Relaxed structures from a DFT study of the recoil ejection of Si from the surface of bare β-Si3N4(10-10)

They can include metastable forms, forms that only their symmetry keeps from distorting, and reference structures, such as a clean host or a free molecule. Many lattices were held, and may come from another functional. Learned potentials proposed many of the starting structures, and made any amorphous part.

A slab (12 H, 48 N and 36 Si atoms), relaxed in PBEsol with the first 48 atoms held:
96
Lattice="11.5584 0 0 -1.5723 11.451 0 0 0 20.4" pbc="T T F"
H 10.957 0.417 2
H 8.768 2.326 2
H 6.58 4.234 2
H 4.391 6.143 2
H 2.203 8.051 2
H 0.014 9.96 2
H 4.838 0.961 3.159
H 2.649 2.87 3.159
H 0.461 4.778 3.159
H 9.831 6.686 3.159
H 7.642 8.595 3.159
H 5.454 10.504 3.159
Si 10.872 0.317 3.477
Si 8.683 2.225 3.477
Si 6.495 4.134 3.477
Si 4.306 6.042 3.477
Si 2.118 7.951 3.477
Si -0.071 9.859 3.477
N 5.232 0.477 3.955
N 9.247 0.663 3.975
N 3.044 2.386 3.955
N 7.058 2.571 3.975
N 0.855 4.294 3.955
N 4.87 4.48 3.975
N 10.225 6.203 3.955
N 2.681 6.388 3.975
N 8.037 8.111 3.955
N 0.493 8.297 3.975
N 5.848 10.02 3.955
N 9.863 10.205 3.975
N 0.355 1.511 4.179
N 9.725 3.42 4.179
N 7.536 5.328 4.179
N 5.348 7.237 4.179
N 3.159 9.145 4.179
N 0.971 11.054 4.179
Si 1.998 1.187 4.629
Si -0.191 3.095 4.629
Si 9.18 5.003 4.629
Si 6.991 6.912 4.629
Si 4.802 8.821 4.629
Si 2.614 10.729 4.629
Si 6.138 1.516 4.997
Si 3.95 3.425 4.997
Si 1.761 5.333 4.997
Si -0.427 7.242 4.997
Si 8.943 9.15 4.997
Si 6.754 11.059 4.997
N 7.27 0.601 5.911
N 5.062 2.513 5.913
N 2.894 4.418 5.911
N 0.685 6.33 5.913
N 10.075 8.235 5.911
N 7.867 10.147 5.913
N -0.036 3.246 6.374
N 7.146 7.063 6.374
N 2.769 10.88 6.374
N 1.975 1.139 6.486
N 9.157 4.956 6.486
N 4.78 8.773 6.486
Si 3.497 0.593 7.419
Si 1.228 2.571 7.421
Si 10.679 4.41 7.419
Si 8.409 6.388 7.421
Si 6.302 8.227 7.419
Si 4.033 10.205 7.421
Si 7.411 0.787 7.658
Si 5.243 2.673 7.66
Si 3.034 4.604 7.658
Si 0.866 6.49 7.66
Si 10.215 8.421 7.657
Si 8.048 10.308 7.66
Si 8.119 3.771 7.831
Si 3.742 7.588 7.831
Si -0.635 11.405 7.831
N 7.005 2.508 7.864
N 2.628 6.325 7.864
N 9.81 10.142 7.864
N 9.133 0.528 8.002
N 4.757 4.345 8.002
N 0.38 8.162 8.002
Si 10.2 1.738 8.305
Si 5.823 5.554 8.305
Si 1.446 9.372 8.305
N 0.261 1.403 8.41
N 4.3 1.582 8.422
N 9.648 3.296 8.407
N 2.1 3.505 8.42
N 7.442 5.22 8.41
N -0.077 5.399 8.422
N 5.271 7.113 8.407
N 9.282 7.321 8.42
N 3.065 9.037 8.41
N 7.105 9.216 8.422
N 0.895 10.93 8.407
N 4.905 11.138 8.42

A slab (12 H, 48 N and 36 Si atoms), relaxed in RPBE with the first 48 atoms held:
96
Lattice="11.5584 0 0 -1.5723 11.451 0 0 0 20.4" pbc="T T F"
H 10.957 0.417 2
H 8.768 2.326 2
H 6.58 4.234 2
H 4.391 6.143 2
H 2.203 8.051 2
H 0.014 9.96 2
H 4.838 0.961 3.159
H 2.649 2.87 3.159
H 0.461 4.778 3.159
H 9.831 6.686 3.159
H 7.642 8.595 3.159
H 5.454 10.504 3.159
Si 10.872 0.317 3.477
Si 8.683 2.225 3.477
Si 6.495 4.134 3.477
Si 4.306 6.042 3.477
Si 2.118 7.951 3.477
Si -0.071 9.859 3.477
N 5.232 0.477 3.955
N 9.247 0.663 3.975
N 3.044 2.386 3.955
N 7.058 2.571 3.975
N 0.855 4.294 3.955
N 4.87 4.48 3.975
N 10.225 6.203 3.955
N 2.681 6.388 3.975
N 8.037 8.111 3.955
N 0.493 8.297 3.975
N 5.848 10.02 3.955
N 9.863 10.205 3.975
N 0.355 1.511 4.179
N 9.725 3.42 4.179
N 7.536 5.328 4.179
N 5.348 7.237 4.179
N 3.159 9.145 4.179
N 0.971 11.054 4.179
Si 1.998 1.187 4.629
Si -0.191 3.095 4.629
Si 9.18 5.003 4.629
Si 6.991 6.912 4.629
Si 4.802 8.821 4.629
Si 2.614 10.729 4.629
Si 6.138 1.516 4.997
Si 3.95 3.425 4.997
Si 1.761 5.333 4.997
Si -0.427 7.242 4.997
Si 8.943 9.15 4.997
Si 6.754 11.059 4.997
N 7.272 0.602 5.928
N 5.063 2.515 5.93
N 2.895 4.419 5.928
N 0.686 6.332 5.93
N 10.076 8.236 5.928
N 7.867 10.149 5.93
N -0.052 3.229 6.392
N 7.129 7.046 6.392
N 2.752 10.863 6.392
N 1.96 1.122 6.513
N 9.142 4.939 6.513
N 4.765 8.756 6.513
Si 3.48 0.571 7.454
Si 1.207 2.552 7.455
Si 10.661 4.389 7.454
Si 8.389 6.369 7.455
Si 6.284 8.205 7.454
Si 4.012 10.186 7.455
Si 7.392 0.766 7.692
Si 5.224 2.653 7.695
Si 3.015 4.582 7.692
Si 0.847 6.47 7.695
Si 10.196 8.4 7.692
Si 8.028 10.287 7.695
N 6.986 2.487 7.922
Si 8.1 3.749 7.908
N 2.609 6.304 7.922
Si 3.723 7.566 7.908
N 9.791 10.121 7.922
Si -0.654 11.383 7.908
N 9.115 0.508 8.064
N 4.738 4.325 8.064
N 0.362 8.142 8.064
Si 10.179 1.715 8.399
Si 5.802 5.532 8.399
Si 1.425 9.349 8.399
N 0.248 1.391 8.486
N 4.282 1.562 8.468
N 9.636 3.283 8.484
N 2.079 3.485 8.465
N 7.43 5.208 8.486
N -0.095 5.379 8.468
N 5.26 7.1 8.484
N 9.261 7.301 8.465
N 3.053 9.025 8.486
N 7.086 9.196 8.468
N 0.883 10.917 8.484
N 4.884 11.119 8.465
